Computed values

crystal	case	theory	remark	result
amorphous Ru₅₀Zr₅₀ with one Zr atom replaced by Re	mean value over the sites sampled	RPBE on r²SCAN geometries	not checked against measurements; a learned potential made the glass; only 1 site gave a value; sites were chosen for an easy hop of the host's atom	binding energy to a neighbouring Zr vacancy (positive if they attract) -0.04 eV; barrier to hop into a neighbouring Zr vacancy 0.79 eV
substitutional vanadium on an zirconium site in a-ZrB₂	mean value over the sites sampled	RPBE on r²SCAN geometries	not checked against measurements; a learned potential made the glass; some hops differ from the host atom's; sites were chosen for an easy hop of the host's atom	binding energy to a neighbouring Zr vacancy (positive if they attract) -0.11 eV; activation energy of the vacancy hop relative to Zr's own (barrier difference less binding) 0.32 eV